Calculated properties

* Bi5Ti2Ta15Nb2O54 (P1), (001) surface: DFT-r2SCAN surface energy 1.0 J m⁻²